r²SCAN with HSE06 band edges predicts that Vac$_\text{O}$ in ordered Mg$_{0.25}$Cd$_{0.75}$O in P$\bar{4}$3m, cubic (in the growth environment that most promotes this defect) (remark: further charges may be stable) has a ΔH$_f$ (E$_F$ = E$_{VBM}$ + E$_g$/2) of -0.27 eV.
HSE06 hybrid DFT predicts that Cs vacancy in Cs2Ba3Cu2Sb2S10 in C2/m has a (−/2−) charge transition level above the VBM of 2.05 eV and a (−/2−) charge transition level below the CBM of 0.36 eV.
r2SCAN meta-GGA predicts that the (101) surface of SrIrPtSn2 in P4/nmm (ending in 2 Sr over PtSn and, on the other side, ending in PtSn over IrSn) has an averaged surface energy E$_{surf}$ of 0.98 J/m^2 and a mean surface stress (f$_{xx}$ + f$_{yy}$)/2 (tension positive) of 0.8 N/m.
r2SCAN meta-GGA gives dilute B$_\text{Si}$ in Fe$_2$Sc$_3$Si$_3$ in Cmcm, orthorhombic (remark: with a chemical potential of -1.07 eV for the replaced atom) a solution energy relative to the elemental solute of -0.10 eV.
r²SCAN+rVV10 gives B$_2$TeO$_5$ in C2/c, monoclinic a monolayer EA of 3.20 eV, a layer thickness between outermost atomic planes of 3.67 Å, a layer-to-layer distance in the crystal of 4.61 Å and a shortest interatomic distance between layers of 2.83 Å.
DD-RSH-CAM gives interstitial H in BaSr2O3 in Immm a (+/−) charge transition level above the VBM of 3.98 eV and a (+/−) charge transition level below the CBM of 1.41 eV.
r²SCAN with HSE06 band edges gives Li$_\text{Sr}$ in Nb$_2$Bi$_2$SrO$_9$ in Cmc2$_1$, orthorhombic (in the growth environment that most promotes this defect) (remark: further charges may be stable) a defect formation energy of the +1 charge state for E$_F$ at the valence band edge of 1.10 eV and a defect formation energy of the -1 charge state for E$_F$ at the valence band edge of 2.63 eV.
HSE06 hybrid DFT predicts that P2S3 in P21/c has a calculated band gap energy E$_g$ of the free-standing monolayer of 3.45 eV.
r2SCAN meta-GGA predicts that Ta on Hf's site next to a vacancy of Hf in HfZrO4 in Pc (an ordered alloy) (remark: Ta_Hf–v_Hf(-4) may not be converged; v_Hf can rearrange into a lower defect) has an association energy for (Ta$_\text{Hf}$–Vac$_\text{Hf}$)′′′′ from Ta$_\text{Hf}^{×}$ + Vac$_\text{Hf}$′′′′ (positive = bound) of 0.21 eV.
r²SCAN+rVV10 with HSE06 band edges predicts that Vac$_\text{Sr}$ in ordered Sr$_{0.5}$Ca$_{0.5}$Te$_{0.5}$Se$_{0.5}$ in R3m, rhombohedral has an E$_{ZPL}$ (electron capture, initial charge -1) of 1.63 eV, a Franck–Condon relaxation energy on electron trapping by the -1 charge state of 0.36 eV, a ⟨ħω⟩ (e⁻ capture, initial q = -1) of 19 meV, a lower limit of the Huang-Rhys parameter for electron capture at q = -1 of 18.4, a classical ΔE$_b$ for nonradiative electron capture at charge -1 of 1.12 eV and a luminescence band maximum for radiative capture of an electron by the defect with charge -1 of 1.27 eV.
HSE06 hybrid DFT gives Li$_\text{i}$-N$_\text{O}$ in zincite (ZnO) (remark: N_O–Li_i(+4) may not be converged; the host may rearrange around N_O(+3)) an association energy for E$_F$ at the VBM (positive = bound) of -1.14 eV.
r2SCAN meta-GGA predicts that the (103) surface plane of RhSr$_2$O$_4$ in I4$_1$/acd, tetragonal (terminated by SrO (out of Sr$_2$RhO$_2$) over O, SrRhO (out of Sr$_2$RhO$_2$), O, O, Sr$_2$RhO$_2$, O, O, Sr$_2$RhO$_2$ and O) has a work function of 3.7 eV.
r2SCAN meta-GGA predicts that the (100) surface of CaNiGa4 in Cmcm (ending in CaNiGa4 over CaNiGa4) has a work function of 4.0 eV.
r²SCAN with HSE06 band edges gives Vac$_\text{N}$ in TaSr$_2$N$_3$ in C2/c, monoclinic (Wyck. 8f, x/a = 0.17, y/b = 0.34, z/c = 0.37) (remark: further charges may be stable) an E$_{ZPL}$ (electron capture, initial charge +2) of 2.47 eV, a Franck–Condon relaxation energy on electron trapping by the +2 charge state of 0.48 eV, a ⟨ħω⟩ (e⁻ capture, initial q = +2) of 48 meV, a lower limit of the Huang-Rhys parameter for electron capture at q = +2 of 9.9, a classical ΔE$_b$ for nonradiative electron capture at charge +2 of 2.07 eV and a luminescence band maximum for radiative capture of an electron by the defect with charge +2 of 1.99 eV.
r²SCAN+rVV10 gives CuTl$_2$LiS$_2$ in Ibam, orthorhombic a monolayer EA of 2.49 eV, a layer thickness between outermost atomic planes of 5.75 Å, a layer-to-layer distance in the crystal of 8.26 Å and a shortest interatomic distance between layers of 3.78 Å.
HSE06 hybrid DFT predicts that the (110) surface of rock-salt MgS in Fm-3m (ending in MgS over MgS, from the bulk band edges) has an E$_{vac}$ − E$_{VBM}$ of 6.1 eV.
r²SCAN+rVV10 predicts that HfCrSe$_4$ in P2/m, monoclinic has an E$_{exfol}$ of 21.8 meV/Å², a per-atom exfoliation energy of 82 meV per atom, a monolayer density of states at the Fermi level of 0.38 per eV per atom, a Φ$_{monolayer}$ of 6.13 eV and a net magnetic moment of the monolayer of 2.42 μB per formula unit.
r2SCAN meta-GGA gives Ca-vacancy-assisted migration of Ca-site Be in CaF$_2$ in Fm$\bar{3}$m, cubic (fluorite-type, -2 charge state) a migration barrier in all three dimensions of 1.68 eV and a highest saddle-point energy for solute jumps of 0.84 eV.
r2SCAN meta-GGA gives Ta$_\text{Sn}$-N$_\text{O}$ in rutile SnO$_2$ in P4$_2$/mnm, tetragonal a ΔE relative to the closest pair (lowest found, q = 0, d = 3.61 Å) of 0.46 eV, a ΔE relative to the closest pair (lowest found, q = 0, d = 3.81 Å) of 0.33 eV, a ΔE relative to the closest pair (lowest found, q = 0, d = 4.26 Å) of 0.46 eV, a ΔE relative to the closest pair (lowest found, q = 0, d = 4.67 Å) of 0.40 eV and a ΔE relative to the closest pair (lowest found, q = 0, d = 4.83 Å) of 0.47 eV.
r²SCAN with HSE06 band edges predicts that Vac$_\text{W}$ in W$_2$CuBiO$_8$ in P$\bar{1}$, triclinic has a number of unpaired spins in charge state -5 of 1 and a number of unpaired spins in charge state -6 of 0.00.
r²SCAN with HSE06 band edges gives an O vacancy in orthorhombic Sc(TeO3)F in Pnna (on the 8e position, fractional coordinates 0.06, 0.55, 0.59) a zero-phonon line for hole capture in charge state +1 of 2.34 eV, a Franck–Condon relaxation energy on hole trapping by the +1 charge state of 1.79 eV, a ⟨ħω⟩ (h⁺ capture, initial q = +1) of 39 meV, a lower-bound Huang-Rhys factor for capture of a hole by the defect with charge +1 of 46.5 and a classical barrier height E$_b$ for nonradiative h⁺ capture at q = +1 of 0.04 eV.
r²SCAN with HSE06 band edges gives Ge$_\text{P}$ in MgP$_2$ in P4$_3$2$_1$2, tetragonal (8b site (0.2, 0.72, 0.44), under growth conditions most favorable to the defect) a ΔH$_f$ (E$_F$ = E$_{VBM}$ + E$_g$/2) of 1.32 eV.
r2SCAN meta-GGA gives the (001) surface plane of ordered W$_{0.75}$Mo$_{0.25}$ in P2/m, monoclinic (terminated by a half layer of Mo over W) a work function of 4.3 eV.
r2SCAN meta-GGA gives the (100) surface plane of GaMg$_3$Sr in P2$_1$/m, monoclinic (terminated by Mg over Sr) a surface energy per unit area of 0.7 J/m^2.
HSE06 hybrid DFT gives Ni$_\text{In}$ in ordered AgInSe$_{0.5}$S$_{1.5}$ in C2, monoclinic an acceptor ionization energy (0/−) of 0.29 eV and a (0/−) charge transition level below the CBM of 1.05 eV.
HSE06 hybrid DFT gives the (021) surface plane of PdMg$_2$F$_8$ in C2/m, monoclinic (terminated by F over MgF$_2$, from the bulk band edges) an E$_{vac}$ − E$_{CBM}$ of 7.1 eV.
r²SCAN+rVV10 predicts that the (20$\bar{1}$) surface plane of Bi$_2$Ba$_2$O$_2$Se$_3$ in C2/m, monoclinic (terminated by Se over Bi, from the bulk band edges) has an E$_{vac}$ − E$_{VBM}$ of 5.0 eV.
r²SCAN with HSE06 band edges gives Pm$_\text{Zn}$ in Zn$_4$P$_6$ON$_{12}$ in I$\bar{4}$3m, cubic (remark: further charges may be stable; 4f levels left out) a (+/0) charge transition level above the VBM of 3.89 eV and a donor ionization energy (+/0) of 0.74 eV.
r²SCAN with HSE06 band edges gives Cl$_\text{O}$ in ordered Sn$_{0.875}$Ge$_{0.125}$O$_2$ in Immm, orthorhombic (at fractional coordinates (0, 0.19, 0.38), position 8l) a (+/0) charge transition level above the VBM of 2.81 eV and a donor ionization energy (+/0) of 0.02 eV.
r²SCAN with HSE06 band edges predicts that Li$_\text{Mg}$ in ZnMg$_2$O$_3$ in P$\bar{3}$m1, trigonal (remark: further charges may be stable) has a number of unpaired spins in charge state 0 of 1 and a number of unpaired spins in charge state -1 of 0.00.
HSE06 hybrid DFT predicts that Si$_\text{i}$-As$_\text{Si}$ in diamond cubic Si in Fd$\bar{3}$m, cubic (remark: As_Si–Si_i(0) has rearranged away from the named sites) has a (+/0) charge transition level above the VBM of 0.39 eV and a donor ionization energy (+/0) of 0.75 eV.
r²SCAN+rVV10 with HSE06 band edges predicts that Mg$_\text{i}$ in Bi$_2$MgBa$_2$ in Cmc2$_1$, orthorhombic (remark: further charges may be stable) has a (2+/+) charge transition level above the VBM of 0.82 eV and a (2+/+) charge transition level below the CBM of 0.13 eV.